Computed values

crystal, symmetry, theory, result
Ba5P2OSe, "Cmc2_1, No. 36", r²SCAN+rVV10, "electrons per atom (filled shells, Se 4p) 5.3; band centre from the valence band top (filled shells, Se 4p) -2.47 eV"
CrFrP2S7, "C2, No. 5", r²SCAN+rVV10, "electrons per atom (filled shells, Cr 3d) 4.7; band centre from the valence band top (filled shells, Cr 3d) -1.80 eV; electrons per atom (filled shells, P 3p) 2.8; electrons per atom (filled shells, S 3p) 4.6; band centre from the valence band top (filled shells, S 3p) -2.54 eV"
ScTaSbO6, P42nm, r2SCAN meta-GGA, "electrons per atom (filled shells, Sc 3d) 1.1; band centre from the Fermi level (filled shells, Sc 3d) -5.58 eV; electrons per atom (filled shells, Ta 5d) 2.4; band centre from the Fermi level (filled shells, Ta 5d) -6.22 eV; electrons per atom (filled shells, Sb 5s) 1.2; band centre from the Fermi level (filled shells, Sb 5s) -8.07 eV"
In2Na2GeSe6, "Cc, No. 9", r²SCAN+rVV10, "electrons per atom (filled shells, In 5s) 1.0; band centre from the valence band top (filled shells, In 5s) -5.50 eV; electrons per atom (filled shells, In 5p) 1.6; electrons per atom (filled shells, Ge 4s) 1.3; band centre from the valence band top (filled shells, Ge 4s) -9.07 eV; electrons per atom (filled shells, Ge 4p) 2.3"
CsP2IO8, "C2/m, No. 12", r2SCAN meta-GGA, "electrons per atom (filled shells, O 2p) 4.9; band centre from the valence band top (filled shells, O 2p) -3.28 eV"
lithium iridium oxide (Li7IrO6), "R3, No. 146", r2SCAN meta-GGA, "electrons per atom (filled shells, Ir 5d) 6.4; band centre from the valence band top (filled shells, Ir 5d) -4.61 eV; electrons per atom (filled shells, O 2p) 5.2; band centre from the valence band top (filled shells, O 2p) -3.41 eV"
Sr-Pd-Zn compound Sr3Pd3Zn8, "Immm, No. 71", r2SCAN meta-GGA, "electrons per atom (filled shells, Pd 4d) 9.6; band centre from the Fermi level (filled shells, Pd 4d) -3.03 eV; electrons per atom (filled shells, Zn 3d) 10; band centre from the Fermi level (filled shells, Zn 3d) -7.42 eV"
HfPd7As2, I4/mmm, r2SCAN meta-GGA, "electrons per atom (filled shells, As 4p) 3.5; band centre from the Fermi level (filled shells, As 4p) -4.94 eV"
Zr2Ir2Ga, Immm, r2SCAN meta-GGA, "electrons per atom (filled shells, Zr 4d) 2.9; band centre from the Fermi level (filled shells, Zr 4d) -2.62 eV; electrons per atom (filled shells, Ir 5d) 8.0; band centre from the Fermi level (filled shells, Ir 5d) -3.23 eV; electrons per atom (filled shells, Ga 4s) 1.2; band centre from the Fermi level (filled shells, Ga 4s) -7.44 eV"
Cu2SbAs, "Amm2, No. 38", r2SCAN meta-GGA, "electrons per atom (filled shells, As 4s) 1.8; band centre from the Fermi level (filled shells, As 4s) -10.96 eV; electrons per atom (filled shells, As 4p) 3.7; band centre from the Fermi level (filled shells, As 4p) -3.58 eV"
Ni6GaTe2, I4mm, r2SCAN meta-GGA, "electrons per atom (filled shells, Te 5s) 1.8; band centre from the Fermi level (filled shells, Te 5s) -12.54 eV; electrons per atom (filled shells, Te 5p) 4.3; band centre from the Fermi level (filled shells, Te 5p) -4.63 eV"
Ti4W2Ga3C3, C2/c, r2SCAN meta-GGA, "electrons per atom (filled shells, Ti 3d) 2.9; band centre from the Fermi level (filled shells, Ti 3d) -2.75 eV; electrons per atom (filled shells, W 5d) 4.9; band centre from the Fermi level (filled shells, W 5d) -3.70 eV; electrons per atom (filled shells, Ga 4s) 1.2; band centre from the Fermi level (filled shells, Ga 4s) -6.55 eV"
Dy-Cu-In compound DyCu4In, "F-43m, No. 216", r2SCAN meta-GGA, "electrons per atom (filled shells, In 5p) 2.8; band centre from the Fermi level (filled shells, In 5p) -2.83 eV"
Zn2Ba2GeSi, "P-6m2, No. 187", r2SCAN meta-GGA, "electrons per atom (filled shells, Ba 5p) 6.0; band centre from the Fermi level (filled shells, Ba 5p) -13.71 eV; electrons per atom (filled shells, Zn 3d) 10; band centre from the Fermi level (filled shells, Zn 3d) -7.34 eV; electrons per atom (filled shells, Ge 4s) 1.7; band centre from the Fermi level (filled shells, Ge 4s) -8.07 eV"
bismuth zinc indium sulfide (BiZnInS4), "Imma, No. 74", r2SCAN meta-GGA, "electrons per atom (filled shells, Bi 6s) 2.0; band centre from the valence band top (filled shells, Bi 6s) -9.68 eV; electrons per atom (filled shells, Bi 6p) 2.1; electrons per atom (filled shells, Zn 3d) 10; band centre from the valence band top (filled shells, Zn 3d) -6.76 eV; electrons per atom (filled shells, In 5s) 0.9"
C9H9CuNO2S, P-1, r²SCAN+rVV10, "electrons per atom (filled shells, C 2p) 2.7; band centre from the valence band top (filled shells, C 2p) -5.75 eV; electrons per atom (filled shells, O 2p) 4.5; band centre from the valence band top (filled shells, O 2p) -4.63 eV; electrons per atom (filled shells, S 3p) 4.4; band centre from the valence band top (filled shells, S 3p) -2.62 eV"
cesium rubidium indium chloride (CsRb2InCl6), "P2_1/c, No. 14", r²SCAN+rVV10, "electrons per atom (filled shells, Cs 5p) 6.0; band centre from the valence band top (filled shells, Cs 5p) -6.07 eV; electrons per atom (filled shells, Rb 4p) 6.0; band centre from the valence band top (filled shells, Rb 4p) -8.41 eV; electrons per atom (filled shells, In 5s) 0.8; band centre from the valence band top (filled shells, In 5s) -5.61 eV"
Ti-Pd-In compound TiPd14In, "P4/mmm, No. 123", r2SCAN meta-GGA, "electrons per atom (filled shells, Ti 3d) 2.5; band centre from the Fermi level (filled shells, Ti 3d) -2.66 eV; electrons per atom (filled shells, Pd 4d) 9.3; band centre from the Fermi level (filled shells, Pd 4d) -2.63 eV; electrons per atom (filled shells, In 5s) 1.1; band centre from the Fermi level (filled shells, In 5s) -6.60 eV"
Fe2CaAsN, "Cmcm, No. 63", r2SCAN meta-GGA, "electrons per atom (filled shells, N 2p) 4.5; band centre from the Fermi level (filled shells, N 2p) -3.99 eV"
lead niobium fluoride (PbNb2F11), "Ibam, No. 72", r2SCAN meta-GGA, "electrons per atom (filled shells, Pb 6s) 1.9; band centre from the Fermi level (filled shells, Pb 6s) -7.46 eV; electrons per atom (filled shells, Pb 6p) 0.5; band centre from the Fermi level (filled shells, Pb 6p) -7.78 eV; electrons per atom (filled shells, Nb 4d) 2.3; band centre from the Fermi level (filled shells, Nb 4d) -7.37 eV"
bismuth, "I4/mmm, No. 139", r²SCAN+rVV10, "electrons per atom (filled shells, Bi 6s) 1.9; band centre from the Fermi level (filled shells, Bi 6s) -10.64 eV; electrons per atom (filled shells, Bi 6p) 3.1; band centre from the Fermi level (filled shells, Bi 6p) -2.41 eV"
lithium indium selenide (Li5InSe4), "Pmmn, No. 59", r2SCAN meta-GGA, "electrons per atom (filled shells, In 5s) 1.0; band centre from the valence band top (filled shells, In 5s) -5.53 eV; electrons per atom (filled shells, In 5p) 1.7; electrons per atom (filled shells, Se 4p) 5.1; band centre from the valence band top (filled shells, Se 4p) -1.34 eV"
Y-Ru-In compound YRuIn4, "Pmma, No. 51", r2SCAN meta-GGA, "electrons per atom (filled shells, Y 4d) 2.0; band centre from the Fermi level (filled shells, Y 4d) -2.16 eV; electrons per atom (filled shells, Ru 4d) 7.6; band centre from the Fermi level (filled shells, Ru 4d) -1.90 eV; electrons per atom (filled shells, In 5s) 1.0; band centre from the Fermi level (filled shells, In 5s) -5.84 eV"
Fe-Al compound Fe2Al3, "I4/mmm, No. 139", r2SCAN meta-GGA, "electrons per atom (filled shells, Fe 3d) 7.1; band centre from the Fermi level (filled shells, Fe 3d) -1.53 eV; electrons per atom (filled shells, Al 3p) 2.3; band centre from the Fermi level (filled shells, Al 3p) -4.01 eV"